Computed values

| Crystal | Symmetry | System | Functional | Remark | Result |
|---|---|---|---|---|---|
| MgZnGeSe2S2 | C2, monoclinic | - | r²SCAN | - | E_f -0.8 eV/atom |
| CoGe2Al6 | P-62m | - | r²SCAN | - | density of states within about 0.2 eV of the Fermi energy 0.183 states/eV per atom |
| NbTa3Ru2 | Amm2 | - | GGA-PBEsol | - | bulk modulus B0 248 GPa |
| RuPt | P4/mmm, tetragonal | - | r2SCAN+rVV10 | - | volume 14 Å³ per atom |
| FeNi7 | Fm-3m, cubic | - | PBEsol+SOC | - | density of states within about 0.2 eV of the Fermi energy 1.218 states/eV per atom; largest local magnetic moment (spin contribution) 2.808 μ_B; magnitude of the largest atomic orbital magnetic moment 0.057 μ_B |
| ZrNi2Cd3 | P6/mmm, hexagonal | - | HSE | - | theoretical E_gap 0.0 eV |
| InGaAlP3 | Imm2, orthorhombic | - | r²SCAN | without LO-TO splitting | highest-frequency Γ mode without LO–TO splitting 434 cm-1 |
| Cu2ZrCl6 | R3, rhombohedral | - | HSE06+D3(BJ) | doubtful | CBM effective mass 3.20 m_0 |
| Hf2Zr3NbN6 | P-6m2 | - | r²SCAN | - | E_f -1.8 eV/atom |
| BaSrCu2As2 | P-3m1, trigonal | - | GGA-PBEsol | - | volume 23 Å³ per atom |
| Pt3Rh | Pm-3m, cubic | at 6 GPa | GGA-PBEsol | - | volume 14 Å³ per atom |
| NaBaIrH6 | F-43m, cubic | - | DD-RSH-CAM | - | theoretical E_gap 6.1 eV |